First-principles data

Within PET-OMat-S (machine-learned potential), SrNi$_{2}$Ge (#166) is found to have a lowest zone-center optical phonon frequency (negative if imaginary) of 72.39 1/cm.

Within HSE12s, Mg$_{2}$NiSi(10$\bar{1}$0) surface (#194) (d$_{slab}$ = 10.6 Å) (remark: doubtful: it includes the strain energy of another functional's geometry) is found to have a surface formation energy of 1.37 J/m^2.

LiAgCuTaTe$_{4}$ (#16) was studied in DFT (PBEsol) (remark: doubtful), where its relative permittivity ε$_{r}$ (electronic contribution, averaged over directions) equals 6.998 and its static refractive index n(0) averaged over directions equals 2.645.

The point defect V$_\text{Ba}^{0}$ (site 1 of 2) in Ba$_{3}$ZrCr$_{2}$O$_{9}$ (#164) (30-site supercell, all Δμ = 0 relative to the elemental phases) was studied in r2SCAN meta-GGA (remark: doubtful), where its formation enthalpy equals 8.21 eV.